Calculated properties

Compound, System, Method, Remark, Quadrupole coupling C_Q of ⁶⁷Zn [MHz], Field-gradient asymmetry η
a-InGaZnO4 at a low density of 5.24 g/cm³, "Zn atom (bonded to 4 O; 2.54 Å from the defect) at interstitial H (charge -1; as a hydroxyl; nearest metals Zn at 2.5 Å, In at 2.7 Å, Zn at 2.7 Å, Ga at 3.0 Å and Zn at 3.2 Å)", DFT-r2SCAN, "such values missed their lab check; a learned potential made the glass; metals trap two of the electrons, and in HSE06 such forms are almost never as stable as charge +1; includes a lasting rearrangement of the glass", -26.0, 0.40